At the r2SCAN+rVV10 level, RbAgThSe3 [Cmcm] shows a one-dimensional rms displacement of Rb atoms at 298 K of 0.150 Å, a one-dimensional rms displacement of Ag atoms at 298 K of 0.132 Å, a one-dimensional rms displacement of Th atoms at 298 K of 0.093 Å and a one-dimensional rms displacement of Se atoms at 298 K of 0.107 Å.
At the DFT-r2SCAN level, LiCoAs [P4/nmm] shows a one-dimensional rms displacement of Li atoms at 298 K of 0.127 Å, a one-dimensional rms displacement of Co atoms at 298 K of 0.081 Å and a one-dimensional rms displacement of As atoms at 298 K of 0.082 Å.
According to DFT-r2SCAN, CrCoPt2 [P4/mmm] has a one-dimensional rms displacement of Cr atoms at 298 K of 0.067 Å, a one-dimensional rms displacement of Co atoms at 298 K of 0.068 Å and a one-dimensional rms displacement of Pt atoms at 298 K of 0.061 Å.
At the DFT-r2SCAN level, AlPO4 [I-4] shows a one-dimensional rms displacement of Al atoms at 298 K of 0.095 Å, a one-dimensional rms displacement of P atoms at 298 K of 0.092 Å and a one-dimensional rms displacement of O atoms at 298 K of 0.127 Å.
According to DFT-r2SCAN, BeGaAlSe4 [I-4] has a one-dimensional rms displacement of Be atoms at 298 K of 0.106 Å, a one-dimensional rms displacement of Ga atoms at 298 K of 0.094 Å, a one-dimensional rms displacement of Al atoms at 298 K of 0.093 Å and a one-dimensional rms displacement of Se atoms at 298 K of 0.093 Å.
At the r2SCAN+rVV10 level, CaSnI4 [C2/m] shows a one-dimensional rms displacement of Ca atoms at 298 K of 0.152 Å, a one-dimensional rms displacement of Sn atoms at 298 K of 0.156 Å and a one-dimensional rms displacement of I atoms at 298 K of 0.153 Å.
At the DFT-r2SCAN level, PdZrF6 [P-31c] shows a one-dimensional rms displacement of Pd atoms at 298 K of 0.098 Å, a one-dimensional rms displacement of Zr atoms at 298 K of 0.095 Å and a one-dimensional rms displacement of F atoms at 298 K of 0.135 Å.
According to r2SCAN+rVV10, Ba6TeSe2S3 [C2/m] has a one-dimensional rms displacement of Ba atoms at 298 K of 0.103 Å, a one-dimensional rms displacement of Te atoms at 298 K of 0.102 Å, a one-dimensional rms displacement of Se atoms at 298 K of 0.107 Å and a one-dimensional rms displacement of S atoms at 298 K of 0.108 Å.
At the DFT-r2SCAN level, AgBS2 [R3c] shows a one-dimensional rms displacement of Ag atoms at 298 K of 0.206 Å, a one-dimensional rms displacement of B atoms at 298 K of 0.138 Å and a one-dimensional rms displacement of S atoms at 298 K of 0.156 Å.
At the DFT-r2SCAN level, Ge7Si9 [Pm] shows a one-dimensional rms displacement of Ge atoms at 298 K of 0.081 Å and a one-dimensional rms displacement of Si atoms at 298 K of 0.080 Å.
At the r2SCAN+rVV10 level, BaB2Se4 [Cc] shows a one-dimensional rms displacement of Ba atoms at 298 K of 0.144 Å, a one-dimensional rms displacement of B atoms at 298 K of 0.114 Å and a one-dimensional rms displacement of Se atoms at 298 K of 0.126 Å.
At the DFT-r2SCAN level, Th3P4 [I-43d] shows a one-dimensional rms displacement of Th atoms at 298 K of 0.070 Å and a one-dimensional rms displacement of P atoms at 298 K of 0.078 Å.